Relaxed structures from a DFT study of these cases:
- interstitial N in AuAl (P21/m)
- interstitial N next to a vacancy of Al in AuAl (P21/m)
- the rearranged defect that replaces one Au with N in AuAl (P21/m)
- the rearranged defect that began as N on Au's site in AuAl (P21/m)
- N at a vacancy of Au near Au on Al's site in AuAl (P21/m)

They can include metastable forms and reference structures, such as a clean host or a free molecule. Learned potentials proposed many of the starting structures, and made any amorphous part.

A periodic cell (Al119Au120N), relaxed in r2SCAN:
240
Lattice="-5.8495 10.2845 -12.6805 5.8495 10.2845 12.6805 12.8921 10.2845 -6.3193" pbc="T T T"
Al 7.519 21.433 -17.794
Au 1.775 16.231 -15.793
Au 5.735 17.943 -15.784
Au 8.09 19.688 -15.769
Al 3.334 17.973 -14.679
Al 6.365 16.219 -13.753
Al 6.357 19.715 -13.774
Au 2.456 16.233 -12.781
Au 8.77 19.725 -12.754
Au 8.773 23.168 -12.763
Au 8.783 16.194 -12.727
Au -1.48 14.491 -12.601
Au 4.85 17.98 -12.559
Au 4.861 14.489 -12.527
Al 0.935 14.498 -11.565
Al 7.285 14.483 -11.493
Al 7.284 17.957 -11.529
Al 7.255 21.454 -11.521
Al -2.444 9.418 -10.592
Al 3.891 12.773 -10.609
Al -2.452 12.861 -10.629
Al 10.308 16.155 -10.592
Al 3.943 16.252 -10.644
Al 3.964 19.708 -10.62
Al 10.261 19.714 -10.621
Al 10.248 23.17 -10.612
Al 10.283 26.749 -10.58
Au -0.861 11.154 -9.493
Au 7.834 12.709 -9.452
Au 1.511 12.887 -9.466
Au 5.496 14.526 -9.528
Au -0.836 14.562 -9.547
Au 1.575 16.239 -9.52
Au 7.895 16.206 -9.491
Au 5.526 17.967 -9.532
Au 7.876 19.703 -9.505
Au 5.518 21.445 -9.507
Au 7.871 23.177 -9.49
Au 5.376 11.133 -9.28
Al 9.494 14.409 -8.479
Al -3.24 11.162 -8.377
Al 3.153 14.559 -8.358
Al 3.143 17.973 -8.405
Al 9.452 17.965 -8.415
Al 9.434 21.433 -8.394
Al 9.422 24.945 -8.42
Al -3.225 7.672 -8.337
Al 2.985 11.151 -8.291
Al 9.555 11.187 -8.187
Al 6.113 16.24 -7.497
Al -0.191 16.268 -7.503
Al 6.14 19.688 -7.491
Al 6.109 23.188 -7.484
Al -0.246 9.407 -7.442
Al -0.248 12.922 -7.447
Al 6.141 12.928 -7.423
Al 5.978 9.404 -7.205
Au 8.543 16.222 -6.532
Au 2.206 16.308 -6.455
Au 2.231 19.701 -6.494
Au 8.55 19.689 -6.472
Au 8.535 23.18 -6.497
Au 2.178 9.42 -6.38
Au 2.162 12.919 -6.399
Au 8.53 12.91 -6.398
Au 10.934 17.963 -6.267
Au 4.634 21.413 -6.259
Au 10.926 21.433 -6.265
Au 10.924 24.909 -6.257
Au -1.749 7.677 -6.204
Au 8.514 9.428 -6.199
Au -1.736 11.16 -6.238
Au 4.557 11.249 -6.172
Au 10.933 14.538 -6.242
Au -1.755 14.643 -6.172
Au 4.593 14.588 -6.165
Au 4.626 17.984 -6.243
Au 4.552 7.609 -6.139
Au 10.925 28.286 -6.118
Au 10.935 11.154 -6.045
Al 13.351 17.931 -5.28
Al 0.661 7.665 -5.198
Al 0.66 11.182 -5.198
Al 13.315 14.512 -5.218
Al 0.662 14.649 -5.177
Al 7.048 17.946 -5.244
Al 0.689 18.042 -5.188
Al 7.056 21.43 -5.243
Al 13.329 21.449 -5.249
Al 7.019 24.861 -5.202
Al 13.315 24.929 -5.224
Al 6.991 7.634 -5.113
Al 6.993 11.235 -5.126
Al 7.014 14.629 -5.144
Al 13.338 28.293 -5.135
Al 9.988 23.182 -4.35
Al 3.704 9.442 -4.277
Al 3.665 16.313 -4.283
Al 9.955 16.253 -4.346
Al 3.682 19.713 -4.329
Al 10.045 19.691 -4.334
Al 9.986 26.541 -4.258
Al 3.676 5.955 -4.234
Al 10.045 9.414 -4.159
Al 3.669 12.9 -4.239
Al 9.997 12.914 -4.22
Au 13.979 19.696 -3.354
Au 11.607 17.925 -3.282
Au 11.588 21.473 -3.254
Au -1.061 4.11 -3.19
Au 1.305 5.982 -3.164
Au -1.063 7.692 -3.197
Au 1.3 9.438 -3.194
Au -1.07 11.16 -3.181
Au -1.085 14.632 -3.184
Au 13.973 16.237 -3.194
Au 5.273 18.014 -3.209
Au -1.073 18.181 -3.192
Au 1.344 19.734 -3.156
Au 7.666 19.656 -3.196
Au 5.302 21.404 -3.237
Au 7.638 23.151 -3.173
Au 13.96 23.187 -3.207
Au 11.582 24.837 -3.166
Au 5.253 7.708 -3.121
Au 7.624 9.441 -3.102
Au 5.253 11.166 -3.124
Au 11.595 11.181 -3.109
Au 1.291 12.894 -3.145
Au 7.63 12.892 -3.09
Au 13.953 12.924 -3.095
Au 5.262 14.618 -3.137
Au 11.578 14.63 -3.141
Au 1.308 16.316 -3.146
Au 7.65 16.338 -3.114
Au 13.958 26.52 -3.092
Al 2.857 4.209 -2.071
Al 9.203 21.406 -2.135
Al 2.852 7.72 -2.04
Al 2.848 11.158 -2.033
Al 9.2 11.167 -1.991
Al 2.883 14.606 -2.014
Al 9.223 14.624 -1.994
Al 2.919 18.032 -2.045
Al 9.315 18.023 -2.022
Al 2.965 21.395 -2.039
Al 9.244 24.808 -2.007
Al 12.189 19.672 -1.358
Al -0.486 2.461 -1.179
Al -0.472 5.926 -1.213
Al -0.438 9.417 -1.169
Al -0.46 12.905 -1.153
Al -0.473 16.382 -1.183
Al 5.887 19.724 -1.156
Al 5.878 5.935 -1.123
Al 5.894 9.439 -1.107
Al 5.886 12.924 -1.097
Al 12.2 12.907 -1.087
Al 5.884 16.354 -1.112
Al 12.252 16.411 -1.096
Al 5.894 23.049 -1.143
Al 12.267 23.089 -1.136
Au 14.773 19.564 -0.617
Au 1.962 5.926 -0.161
Au 1.949 2.524 -0.144
Au 1.985 9.427 -0.12
Au 8.299 9.435 -0.056
Au 1.962 12.899 -0.096
Au 8.305 12.902 -0.07
Au 1.953 16.348 -0.134
Au 8.327 16.373 -0.105
Au 1.939 19.72 -0.102
Au 8.285 19.717 -0.125
Au 8.307 23.07 -0.12
Au 14.612 16.468 -0.028
Au 10.678 21.356 0.007
Au 14.634 23.037 0.026
Au 4.371 7.688 0.072
Au 4.369 11.174 0.086
Au 10.69 11.157 0.134
Au 4.369 14.632 0.138
Au 10.725 14.666 0.134
Au 4.361 18.038 0.144
Au 10.782 18.134 0.205
Au 4.365 21.398 0.167
Al 6.797 7.676 1.113
Al 6.774 11.169 1.149
Al 6.801 14.655 1.148
Al 13.16 14.662 1.143
Al 6.771 18.039 1.163
Al 6.776 21.4 1.186
Al 13.175 18.28 1.274
Al 12.811 21.505 1.265
N 13.925 20.008 1.468
Al 15.416 21.114 1.819
Al 3.453 5.944 1.963
Al 3.533 9.429 1.995
Al 3.469 12.892 2.026
Al 9.82 12.895 2.043
Al 3.388 16.294 2.057
Al 9.764 16.354 2.066
Al 9.714 19.768 2.108
Au 5.074 7.661 3.099
Au 11.383 14.631 3.132
Au 7.415 9.423 3.16
Au 5.047 11.171 3.161
Au 7.427 12.895 3.154
Au 5.024 14.611 3.156
Au 7.391 16.304 3.221
Au 13.735 16.449 3.169
Au 4.989 17.976 3.18
Au 11.307 18.049 3.228
Au 7.34 19.685 3.239
Au 13.603 19.753 3.764
Al 2.744 7.586 4.156
Al 2.627 11.21 4.201
Al 2.671 4.342 4.349
Al 8.984 11.154 4.277
Al 9.017 14.6 4.292
Al 2.665 14.505 4.36
Al 8.947 17.998 4.375
Al 15.397 18.08 4.364
Al 5.666 9.377 5.167
Al 5.696 12.929 5.166
Al 5.605 16.23 5.242
Al 11.99 16.301 5.19
Au 8.096 12.864 6.193
Au 14.383 16.31 6.234
Au 4.199 11.159 6.272
Au 8.012 16.221 6.276
Au 4.193 7.7 6.435
Au 4.122 14.476 6.514
Au 10.466 14.606 6.472
Al 6.522 11.127 7.423
Al 6.518 14.473 7.519
Al 9.523 12.811 8.358
Au 4.721 11.027 9.42
Au 7.148 12.741 9.511
Au 11.1 14.509 9.512
Al 5.36 9.471 11.564

A periodic cell (Al119Au120N), relaxed in r2SCAN:
240
Lattice="-5.8495 10.2845 -12.6805 5.8495 10.2845 12.6805 12.8921 10.2845 -6.3193" pbc="T T T"
Au 5.724 18.019 -15.861
Au 1.778 16.309 -15.822
Au 8.111 19.712 -15.835
Al 3.36 18.025 -14.712
Al 6.349 16.284 -13.821
Al 6.37 19.712 -13.809
Au 2.419 16.303 -12.79
Au 8.761 16.288 -12.792
Au 8.774 19.712 -12.777
Au 8.761 23.135 -12.792
Au -1.491 14.565 -12.57
Au 4.802 14.605 -12.553
Au 4.844 17.998 -12.574
Al 0.919 14.563 -11.547
Al 7.197 14.614 -11.509
Al 7.259 18.001 -11.537
Al 7.259 21.423 -11.537
Al -2.413 12.862 -10.63
Al 3.861 12.897 -10.639
Al 3.901 16.281 -10.633
Al 10.241 16.275 -10.633
Al 3.961 19.712 -10.64
Al 10.236 19.712 -10.606
Al 10.241 23.149 -10.633
Al 10.252 26.609 -10.56
Au -0.824 11.148 -9.516
Au 5.455 11.212 -9.527
Au 7.87 12.846 -9.461
Au 1.521 12.886 -9.469
Au -0.844 14.589 -9.521
Au 5.474 14.565 -9.491
Au 1.522 16.284 -9.487
Au 7.882 16.265 -9.496
Au 5.521 17.983 -9.529
Au 7.865 19.712 -9.463
Au 5.521 21.441 -9.529
Au 7.882 23.159 -9.496
Al -3.198 7.718 -8.389
Al -3.198 11.137 -8.389
Al 3.107 11.162 -8.374
Al 9.473 14.554 -8.374
Al 3.185 17.914 -8.415
Al 9.45 17.988 -8.371
Al 9.45 21.436 -8.371
Al 9.473 24.87 -8.374
Al 3.099 14.607 -8.331
Al -0.203 9.427 -7.48
Al 6.076 9.427 -7.507
Al -0.233 12.874 -7.461
Al 6.097 12.855 -7.451
Al 6.174 16.237 -7.478
Al 6.174 23.187 -7.478
Al -0.217 16.304 -7.445
Al 6.095 19.712 -7.443
Au 2.672 19.712 -6.739
Au 8.516 9.427 -6.494
Au 8.518 12.817 -6.472
Au 2.193 9.427 -6.448
Au 2.197 12.871 -6.449
Au 8.566 16.25 -6.447
Au 2.154 16.382 -6.363
Au 8.537 19.712 -6.443
Au 8.566 23.174 -6.447
Au 10.913 11.168 -6.256
Au 10.913 28.256 -6.256
Au -1.725 7.726 -6.227
Au 4.585 7.73 -6.213
Au -1.725 11.129 -6.227
Au 4.585 11.125 -6.213
Au 10.936 14.524 -6.209
Au -1.736 14.584 -6.204
Au 4.597 14.591 -6.2
Au 4.706 17.878 -6.199
Au 10.925 18 -6.215
Au 10.925 21.424 -6.215
Au 4.706 21.545 -6.199
Au 10.936 24.9 -6.209
Al 0.686 7.708 -5.2
Al 7.003 7.733 -5.209
Al 0.686 11.147 -5.2
Al 7.003 11.122 -5.209
Al 13.317 11.154 -5.196
Al 7.037 14.546 -5.187
Al 0.687 14.566 -5.195
Al 13.34 14.558 -5.191
Al 7.068 17.976 -5.187
Al 13.325 17.959 -5.192
Al 0.533 18.141 -5.204
Al 7.068 21.447 -5.187
Al 13.325 21.465 -5.192
Al 7.037 24.878 -5.187
Al 13.34 24.866 -5.191
Al 13.317 28.27 -5.196
Al 3.661 6.001 -4.297
Al 3.657 9.427 -4.28
Al 9.979 9.427 -4.334
Al 9.983 12.829 -4.298
Al 3.661 12.854 -4.297
Al 3.725 16.305 -4.263
Al 10.008 16.278 -4.285
Al 3.611 19.712 -4.323
Al 10.013 19.712 -4.281
Al 10.008 23.146 -4.285
Al 9.983 26.595 -4.298
Au -1.047 4.288 -3.195
Au -1.074 7.699 -3.187
Au 5.246 7.709 -3.186
Au 7.612 9.427 -3.151
Au 5.246 11.146 -3.186
Au 11.573 11.121 -3.18
Au -1.074 11.155 -3.187
Au 5.272 14.544 -3.179
Au 11.576 14.548 -3.186
Au -1.047 14.567 -3.195
Au 1.334 16.303 -3.204
Au 11.589 17.99 -3.166
Au -1.081 18.091 -3.174
Au 5.275 18.06 -3.178
Au 13.939 19.712 -3.169
Au 5.275 21.364 -3.178
Au 11.589 21.434 -3.166
Au 11.576 24.876 -3.186
Au 1.308 6.019 -3.137
Au 1.294 9.427 -3.145
Au 1.308 12.836 -3.137
Au 7.628 12.83 -3.142
Au 13.957 12.85 -3.147
Au 7.635 16.295 -3.137
Au 13.941 16.271 -3.115
Au 7.66 19.712 -3.133
Au 7.635 23.129 -3.137
Au 13.941 23.153 -3.115
Au 13.957 26.574 -3.147
Au 1.34 19.712 -3.03
Al 2.888 4.273 -2.056
Al 2.888 14.581 -2.056
Al 2.892 7.731 -2.017
Al 2.892 11.124 -2.017
Al 9.209 11.115 -2.032
Al 9.21 14.55 -2.049
Al 2.918 17.99 -2.024
Al 9.235 18.004 -2.02
Al 2.918 21.434 -2.024
Al 9.235 21.42 -2.02
Al 9.21 24.873 -2.049
Al -0.434 2.56 -1.206
Al -0.434 16.295 -1.206
Al -0.465 5.981 -1.133
Al 5.858 6.024 -1.121
Al -0.455 9.427 -1.14
Al 5.863 9.427 -1.129
Al 5.858 12.831 -1.121
Al -0.465 12.873 -1.133
Al 12.199 12.855 -1.141
Al 5.868 16.29 -1.149
Al 12.156 16.257 -1.111
Al 5.892 19.712 -1.102
Al 12.236 19.712 -1.114
Al 5.868 23.134 -1.149
Al 12.156 23.167 -1.111
Au 1.965 2.563 -0.117
Au 1.96 5.985 -0.126
Au 1.943 9.427 -0.071
Au 8.278 9.427 -0.077
Au 8.268 12.836 -0.11
Au 1.96 12.87 -0.126
Au 14.523 16.189 -0.064
Au 1.965 16.292 -0.117
Au 8.288 16.281 -0.136
Au 1.957 19.712 -0.083
Au 8.298 19.712 -0.076
Au 8.288 23.143 -0.136
Au 14.523 23.234 -0.064
Au 14.626 19.712 -0.015
Au 10.694 11.142 0.107
Au 10.651 14.534 0.127
Au 4.359 14.574 0.11
Au 4.372 17.989 0.14
Au 10.702 18.011 0.145
Au 4.372 21.434 0.14
Au 10.702 21.413 0.145
Au 4.347 7.725 0.156
Au 4.347 11.13 0.156
Al 6.769 14.576 1.134
Al 6.758 7.716 1.159
Al 6.758 11.139 1.159
Al 13.046 14.525 1.171
Al 6.789 17.975 1.155
Al 13.128 17.996 1.171
Al 6.789 21.448 1.155
Al 13.128 21.427 1.171
Al 9.75 12.859 2.048
Al 9.71 16.242 2.042
Al 3.451 19.712 2.048
Al 3.402 5.996 2.05
Al 3.429 9.427 2.076
Al 3.402 12.858 2.05
Al 3.437 16.278 2.051
Al 9.784 19.712 2.084
Al 16.102 23.1 2.121
Au 5.011 7.703 3.182
Au 7.43 9.427 3.16
Au 5.011 11.152 3.182
Au 7.371 12.855 3.194
Au 5.006 14.551 3.159
Au 11.324 14.575 3.189
Au 7.371 16.253 3.211
Au 13.72 16.294 3.219
Au 11.305 17.927 3.153
Au 5.025 17.991 3.165
Au 7.396 19.712 3.189
Au 13.605 19.712 3.179
Al 15.312 18.113 4.197
Al 15.312 21.31 4.197
Al 2.649 4.284 4.308
Al 2.59 7.727 4.324
Al 2.59 11.128 4.324
Al 9.034 11.226 4.265
Al 8.949 14.532 4.35
Al 2.649 14.57 4.308
Al 8.956 17.978 4.306
Al 5.238 9.427 5.145
Al 5.633 12.836 5.235
Al 5.616 16.266 5.219
Al 11.946 16.284 5.229
Au 8.046 16.268 6.231
Au 14.368 16.322 6.208
Au 8.003 12.758 6.318
Au 3.942 7.553 6.485
N 6.429 9.427 6.527
Au 3.942 11.302 6.485
Au 10.447 14.548 6.481
Au 4.113 14.555 6.476
Al 6.383 10.998 7.477
Al 6.537 14.574 7.486
Al 9.575 12.834 8.418
Au 4.768 11.049 9.506
Au 7.184 12.837 9.477
Au 11.121 14.595 9.501
Al 5.379 9.427 11.565

A periodic cell (Al120Au119N), relaxed in r2SCAN:
240
Lattice="-5.8495 10.2845 -12.6805 5.8495 10.2845 12.6805 12.8921 10.2845 -6.3193" pbc="T T T"
Au 1.807 16.366 -15.855
Au 5.796 18.07 -15.852
Au 8.153 19.712 -15.82
Al 3.478 18.061 -14.763
Al 6.363 16.304 -13.847
Al 6.345 19.712 -13.806
Au 2.459 16.319 -12.809
Au 8.766 16.279 -12.786
Au 8.767 19.712 -12.799
Au 8.766 23.145 -12.786
Au 4.843 14.597 -12.572
Au 4.852 17.98 -12.529
Al 0.949 14.604 -11.553
Al 7.25 14.573 -11.527
Al 7.267 17.998 -11.529
Al 7.267 21.425 -11.529
Al -2.382 12.877 -10.642
Al 3.923 12.85 -10.641
Al 3.919 16.278 -10.62
Al 10.229 16.273 -10.606
Al 3.926 19.712 -10.617
Al 10.226 19.712 -10.635
Al 10.229 23.151 -10.606
Al 10.208 26.585 -10.599
Au -0.818 11.146 -9.537
Au 5.506 11.129 -9.481
Au 1.54 12.878 -9.502
Au -0.811 14.603 -9.54
Au 5.502 14.554 -9.508
Au 1.558 16.293 -9.475
Au 7.869 16.273 -9.471
Au 5.508 17.997 -9.51
Au 7.87 19.712 -9.472
Au 5.508 21.427 -9.51
Au 7.869 23.151 -9.471
Au 7.864 12.84 -9.448
Al -3.187 7.693 -8.403
Al 3.092 11.146 -8.409
Al -3.187 11.162 -8.403
Al 3.143 14.566 -8.37
Al 3.145 18.002 -8.367
Al 9.454 17.993 -8.367
Al 9.454 21.43 -8.367
Al 9.459 11.119 -8.315
Al 9.443 14.545 -8.337
Al 9.443 24.879 -8.337
Al -0.236 9.427 -7.484
Al 6.224 9.427 -7.45
Al -0.226 12.882 -7.486
Al -0.211 16.28 -7.462
Al 6.11 16.278 -7.46
Al 6.117 19.712 -7.456
Al 6.11 23.146 -7.46
Al 6.117 12.835 -7.428
Au 2.161 9.427 -6.461
Au 2.18 12.875 -6.459
Au 8.501 12.788 -6.372
Au 2.206 16.282 -6.449
Au 8.526 16.268 -6.439
Au 2.21 19.712 -6.44
Au 8.53 19.712 -6.443
Au 8.526 23.156 -6.439
Au 4.53 7.717 -6.267
Au 4.53 11.138 -6.267
Au -1.736 7.696 -6.232
Au 10.896 11.095 -6.164
Au -1.736 11.159 -6.232
Au -1.731 14.579 -6.195
Au 4.604 14.562 -6.201
Au 10.912 14.554 -6.186
Au 4.604 17.997 -6.202
Au 10.921 17.986 -6.207
Au 4.604 21.427 -6.202
Au 10.921 21.438 -6.207
Au 10.912 24.87 -6.186
Au 10.896 28.329 -6.164
N 7.434 9.427 -6.01
Al 9.165 9.427 -5.275
Al 0.674 7.702 -5.214
Al 6.878 7.794 -5.202
Al 6.878 11.061 -5.202
Al 13.342 11.135 -5.185
Al 0.674 11.153 -5.214
Al 0.683 14.576 -5.189
Al 7.024 14.563 -5.173
Al 13.334 14.583 -5.178
Al 0.699 17.993 -5.181
Al 7.019 17.992 -5.189
Al 13.327 17.994 -5.179
Al 7.019 21.432 -5.189
Al 13.327 21.43 -5.179
Al 13.334 24.841 -5.178
Al 7.024 24.861 -5.173
Al 13.342 28.289 -5.185
Al 3.661 6.027 -4.298
Al 3.667 9.427 -4.311
Al 3.661 12.828 -4.298
Al 10.065 12.771 -4.268
Al 3.673 16.268 -4.282
Al 9.989 16.277 -4.276
Al 3.669 19.712 -4.277
Al 9.996 19.712 -4.284
Al 9.989 23.147 -4.276
Al 10.065 26.653 -4.268
Au -1.082 4.269 -3.174
Au 1.289 6.002 -3.151
Au -1.078 7.722 -3.197
Au 1.294 9.427 -3.164
Au -1.078 11.133 -3.197
Au 11.646 11.069 -3.172
Au 7.657 12.773 -3.174
Au 1.289 12.853 -3.151
Au 13.995 12.901 -3.151
Au 5.265 14.537 -3.183
Au -1.082 14.586 -3.174
Au 11.589 14.576 -3.168
Au -1.053 17.963 -3.163
Au 5.255 17.992 -3.175
Au 11.574 17.991 -3.164
Au 5.255 21.432 -3.175
Au 11.574 21.433 -3.164
Au 11.589 24.848 -3.168
Au 13.995 26.523 -3.151
Au 5.244 7.732 -3.147
Au 5.244 11.123 -3.147
Au 1.311 16.263 -3.132
Au 7.622 16.278 -3.137
Au 13.963 16.301 -3.121
Au 1.302 19.712 -3.131
Au 7.622 19.712 -3.143
Au 13.945 19.712 -3.127
Au 7.622 23.146 -3.137
Au 13.963 23.123 -3.121
Au 7.689 9.427 -3.005
Al 9.328 11.079 -2.082
Al 9.202 14.527 -2.06
Al 9.202 24.897 -2.06
Al 2.895 4.308 -2.034
Al 2.868 7.721 -2.034
Al 2.868 11.134 -2.034
Al 2.895 14.547 -2.034
Al 2.887 17.986 -2.034
Al 9.205 18.001 -2.034
Al 2.887 21.438 -2.034
Al 9.205 21.423 -2.034
Al 12.212 12.836 -1.166
Al -0.453 2.561 -1.106
Al -0.464 5.986 -1.141
Al 5.905 6.02 -1.144
Al -0.462 9.427 -1.137
Al 5.878 9.427 -1.088
Al 5.905 12.835 -1.144
Al -0.464 12.869 -1.141
Al -0.453 16.294 -1.106
Al 5.874 16.26 -1.134
Al 12.196 16.281 -1.114
Al 5.875 19.712 -1.128
Al 12.217 19.712 -1.111
Al 12.196 23.143 -1.114
Al 5.874 23.164 -1.134
Au 1.973 2.587 -0.1
Au 1.954 6.007 -0.111
Au 1.951 9.427 -0.102
Au 8.303 9.427 -0.071
Au 1.954 12.848 -0.111
Au 8.308 12.82 -0.129
Au 1.973 16.268 -0.1
Au 8.297 16.264 -0.12
Au 14.616 16.279 -0.103
Au 1.968 19.712 -0.122
Au 8.285 19.712 -0.096
Au 14.616 23.145 -0.103
Au 8.297 23.16 -0.12
Au 14.605 19.712 0.013
Au 4.376 4.318 0.116
Au 4.362 7.708 0.124
Au 4.362 11.147 0.124
Au 4.376 14.537 0.116
Au 10.692 14.543 0.108
Au 4.367 17.988 0.112
Au 10.68 18.005 0.119
Au 4.367 21.436 0.112
Au 10.68 21.419 0.119
Au 10.702 11.159 0.152
Al 6.799 14.535 1.128
Al 6.781 17.975 1.13
Al 6.781 21.449 1.13
Al 6.779 7.708 1.161
Al 6.779 11.147 1.161
Al 13.099 14.566 1.153
Al 13.076 17.958 1.16
Al 13.076 21.465 1.16
Al 3.468 16.262 2.039
Al 9.773 16.289 2.04
Al 3.45 19.712 2.033
Al 3.427 6.022 2.051
Al 3.43 9.427 2.053
Al 3.427 12.833 2.051
Al 9.769 12.862 2.06
Al 9.772 19.712 2.056
Al 16.158 19.712 2.105
Al 16.058 23.124 2.081
Au 5.039 14.536 3.141
Au 5.032 17.993 3.143
Au 5.019 7.722 3.178
Au 7.401 9.427 3.203
Au 5.019 11.133 3.178
Au 7.408 12.847 3.205
Au 11.351 14.586 3.172
Au 7.39 16.261 3.179
Au 13.713 16.299 3.232
Au 11.355 18.01 3.2
Au 7.381 19.712 3.169
Au 13.778 19.712 3.2
Al 2.686 4.308 4.3
Al 2.642 7.744 4.333
Al 2.642 11.111 4.333
Al 8.995 11.138 4.313
Al 2.686 14.547 4.3
Al 8.992 14.574 4.31
Al 8.941 17.993 4.272
Al 15.308 18.02 4.366
Al 5.652 9.427 5.225
Al 5.639 12.86 5.219
Al 5.623 16.257 5.194
Al 11.966 16.305 5.253
Au 8.056 12.857 6.232
Au 8.03 16.264 6.221
Au 14.35 16.351 6.309
Au 4.133 7.716 6.47
Au 4.133 11.139 6.47
Au 4.118 14.56 6.485
Au 10.454 14.577 6.479
Al 6.549 11.147 7.5
Al 6.533 14.564 7.492
Al 9.523 12.871 8.398
Au 4.796 11.176 9.518
Au 7.16 12.876 9.548
Au 11.114 14.603 9.497
Al 5.385 9.427 11.552
